First-principles data

tetragonal Ti5Si4(101) on top of γ-AgI(110)
functional: r2SCAN+rVV10 with HSE06 band edges
remark: this method failed a lab check: a barrier's change between two metals on one substrate
φBn: 0.633 eV
φBp: 1.64 eV

MAX-phase Ti2AlN(0001) on top of rock-salt MgO(100)
functional: r2SCAN+rVV10
shortest interatomic distance across the interface: 2.42 Å
interfacial dipole energy: 2.75 eV